DFT results

HSE12s gives intermetallic SrAu2Al2 (#129) a bulk elastic modulus of 77 GPa.
r²SCAN gives PbCdSTe (#160) (P = 0.5 GPa) a volume per atom of 27.0 A^3/atom.
HSE predicts that SnZn5S2Se4 (C2/m) has a computed E_g of 0.48 eV.
HSE predicts that Cu4Zn2SiGeSe4Te4 (Amm2) (on the lattice of Cu4Zn2SiGeS4Te4) has a computed E_g of 0.56 eV.
r²SCAN gives intermetallic Rh5Cu2 (#71) (remark: doubtful: the average over energy may be far from the value at the Fermi level itself, and can even change the other way) a density of states within about 0.2 eV of the Fermi energy of 1.257 states/eV per atom.
PET-MAD-S 1.6 (machine-learned potential) gives Ga3B3As4Bi2 (#156) a modulus of rigidity (Hill average) of 54.70 GPa, a Young's modulus (Voigt–Reuss–Hill average) of 132.7 GPa, a second-order elastic constant C11 of 154.2 GPa, a second-order elastic constant C12 of 41.97 GPa, a second-order elastic constant C13 of 30.12 GPa and a second-order elastic constant C33 of 180.8 GPa.
r²SCAN predicts that intermetallic Pd6In (#148) (at the lattice parameters of Au6In) has a mean distance to the closest neighbouring atom of 2.819 Å and an average distance from the Pd site to its 14 nearest neighbors of 3.064 Å.
r²SCAN gives NbMoCo3Al3 (Pmm2) a formation energy per atom of -0.17 eV atom⁻¹.
HSEsol predicts that niobium subcarbide (#164) has a volume per atom of 13.7 A^3/atom.
mTASK gives monoclinic benzene (C6H6) ((001) biaxial strain, ε = +1.5%) (remark: doubtful) a hole effective mass m_h* harmonically averaged over directions of 3.546 m_0.
r2SCAN+D3(BJ) predicts that S (C2/c) (+1.5% biaxial strain in the (100) plane, other dimensions held) has an effective mass of electrons of 0.84 m_0.
HSE gives K4Li2AlGaP4 (I222) (at 4 GPa) a volume per atom of 20.9 A^3/atom.
r²SCAN gives In2Au4SbBi (#67) (remark: doubtful: it includes the strain energy of another functional's geometry) a ΔE vs. Fmmm order of 9.178 meV atom⁻¹.
HSE gives intermetallic PtNiAl2 (#123) a density of states within about 0.2 eV of the Fermi energy of 0.282 states/eV per atom, an average electron speed at the Fermi level of 9.968 10⁵ m/s and an energy difference ΔE with respect to the Fm-3m phase of 34.84 meV atom⁻¹.
WC predicts that intermetallic Mn3Pt (#115) has a magnetic moment per atom of 0.00 μB per atom.
LDA gives UNiP2 (uranium nickel phosphide) (#129) a magnetic moment per atom of 0.25 μB per atom.